According to r²SCAN, Ta3C2 (space group Immm, #71) has a bulk modulus K of 269 GPa. At the r2SCAN+rVV10 level, Ti2Te3S3 (space group Pm, #6) shows a bulk modulus K of 35 GPa. At the r²SCAN level, Sr2YO3 (space group Immm) shows a bulk modulus K of 110 GPa. According to r²SCAN, Sc6GeSe5 (space group C2/m, #12) has a bulk modulus K of 84 GPa. According to r²SCAN, KSbB2O6 (space group Cc, #9) has a bulk modulus K of 62 GPa. According to r2SCAN+rVV10, HfZr3O8 (space group P1) has a bulk modulus K of 216 GPa. According to r²SCAN, ZrRhP (space group Pnma, #62) has a bulk modulus K of 210 GPa. At the r²SCAN level, HoMnGe (space group Pnma, #62) shows a bulk modulus K of 85 GPa. At the r2SCAN+rVV10 level, CuSbP2Se6 (space group R-3) shows a bulk modulus K of 27 GPa. According to r2SCAN+rVV10, AgPt2Se4 (space group P2/m, #10) has a bulk modulus K of 81 GPa. According to r²SCAN, K3Cu3P2 (space group R-3m, #166) has a bulk modulus K of 30 GPa. At the r2SCAN+rVV10 level, Ni8P3 (space group R-3c) shows a bulk modulus K of 226 GPa. At the r2SCAN+rVV10 level, Ca4TeSe3 (space group R3m, #160) shows a bulk modulus K of 34 GPa. According to r2SCAN+U, RbCr3O8 (space group C2/m) has a bulk modulus K of 32 GPa. According to r²SCAN, BiInTa2O8 (space group P-1, #2) has a bulk modulus K of 147 GPa. According to PBEsol, lanthanum monogermanide (space group Pnma, #62) has a bulk modulus K of 70 GPa.